DFT results

We ran binary-encounter-Bethe (BEB) theory on Hartree-Fock orbitals with an ωB97M-V threshold on gaseous Si(iPr)Cl2 (name: dichloro(isopropyl)silicon) (remark: not checked against measurements) and found that its total electron-impact ionization cross section Q_ion(70 eV) is 16.9 Å², its total electron-impact ionization cross section Q_ion(100 eV) is 16.3 Å², its total electron-impact ionization cross section Q_ion(200 eV) is 12.6 Å², its total electron-impact ionization cross section Q_ion(500 eV) is 7.27 Å² and its total electron-impact ionization cross section Q_ion(1000 eV) is 4.37 Å².

When gaseous Si(CH2Ph)F3 (name: (benzyl)trifluorosilane) is calculated with binary-encounter-Bethe (BEB) theory on Hartree-Fock orbitals with an ωB97M-V threshold (remark: not checked against measurements), the total electron-impact ionization cross section Q_ion(70 eV) is 18.5 Å², the total electron-impact ionization cross section Q_ion(100 eV) is 18.7 Å², the total electron-impact ionization cross section Q_ion(200 eV) is 15.5 Å², the total electron-impact ionization cross section Q_ion(500 eV) is 9.51 Å² and the total electron-impact ionization cross section Q_ion(1000 eV) is 5.87 Å².

When gaseous PEt3 (name: triethylphosphine) is calculated with binary-encounter-Bethe (BEB) theory on Hartree-Fock orbitals with an ωB97M-V threshold (remark: not checked against measurements), the total electron-impact ionization cross section Q_ion(70 eV) is 20.2 Å², the total electron-impact ionization cross section Q_ion(100 eV) is 19.5 Å², the total electron-impact ionization cross section Q_ion(200 eV) is 15.2 Å², the total electron-impact ionization cross section Q_ion(500 eV) is 8.77 Å² and the total electron-impact ionization cross section Q_ion(1000 eV) is 5.28 Å².

We ran binary-encounter-Bethe (BEB) theory on Hartree-Fock orbitals with an ωB97M-V threshold on gaseous Si(OH)3 (name: trihydroxosilicon) (remark: not checked against measurements) and found that its total electron-impact ionization cross section Q_ion(70 eV) is 7.64 Å², its total electron-impact ionization cross section Q_ion(100 eV) is 7.76 Å², its total electron-impact ionization cross section Q_ion(200 eV) is 6.57 Å², its total electron-impact ionization cross section Q_ion(500 eV) is 4.06 Å² and its total electron-impact ionization cross section Q_ion(1000 eV) is 2.51 Å².